Computed values

At the r2SCAN ΔSCF on r2SCAN+rVV10 geometries level, an O atom (in C5H2F6O2; bonded to C, and to Ge of the surface; accepting an H bond from O) of reacted hexafluoroacetylacetone (enol) (turned into C5H3F6O3 (with OH from the slab, on Ge)) on OH/H-terminated Ge(100)-(2×1) (one of each per dimer, all OH on the same side of the dimer row) (surface concentration Γ = 0.78 nm⁻²) (remark: not checked against measurements; other products may be lower) shows an O 1s XPS binding-energy shift relative to O bonded to C in gaseous 1,1,1,5,5,5-hexafluoro-2,4-pentanedione of -2.59 eV, an initial-state part of the O 1s shift (relative to O bonded to C in gaseous Hhfac) of -0.60 eV and an O 1s CLS, final-state (screening) term, relative to O bonded to C in gaseous Hhfac of -1.99 eV.